Calculations on ZnMg3Se4 in P-43m, cubic with HSEsol yield a formation enthalpy of -1.26 eV atom⁻¹. Calculations on LuRb2Cl5 in C2/m, monoclinic with PBE yield a formation enthalpy of -2.19 eV atom⁻¹. Calculations on Be3Ti2Si in P6_3/mmc, hexagonal with r2SCAN yield a formation enthalpy of -0.44 eV atom⁻¹. With PBE, we obtain for MnCoH in P4/mmm a formation enthalpy of 0.03 eV atom⁻¹. When MoBr3 (phase not stated) is measured, the formation enthalpy is -284 kJ/mol, or -0.736 eV/atom (298 K). With r2SCAN+rVV10, we obtain for MoBr3 in P-62m, hexagonal a formation enthalpy of -0.74 eV atom⁻¹. With r2SCAN, we obtain for LaMg4Cu in P-62m a formation enthalpy of -0.13 eV atom⁻¹. Calculations on CsMnO3H in Cmcm, orthorhombic with r2SCAN+U yield a formation enthalpy of -1.59 eV atom⁻¹. Calculations on RhNiCr in Pmma, orthorhombic with r2SCAN yield a formation enthalpy of -0.06 eV atom⁻¹. Calculations on LaSe2 in P21/c with r2SCAN+rVV10 yield a formation enthalpy of -2.04 eV atom⁻¹. With r2SCAN0, we obtain for PrP3O9 in C222_1, orthorhombic a formation enthalpy of -2.79 eV atom⁻¹. Calculations on InTlBrCl in P2_1/m, monoclinic with r2SCAN+rVV10 yield a formation enthalpy of -0.97 eV atom⁻¹. With PBE, we obtain for Nb3HfO6 in R-3, rhombohedral (no spin) a formation enthalpy of -2.65 eV atom⁻¹. Calculations on Mg4CaGeSb2 in R-3m, rhombohedral with r2SCAN yield a formation enthalpy of -0.68 eV atom⁻¹. Calculations on GdNi2 in Fd-3m with r2SCAN yield a formation enthalpy of -0.33 eV atom⁻¹. Calculations on NbCo2O6 in P4_2/mnm, tetragonal with r2SCAN yield a formation enthalpy of -1.79 eV atom⁻¹. With r2SCAN, we obtain for Lu2SrO4 in P2/m, monoclinic a formation enthalpy of -3.47 eV atom⁻¹.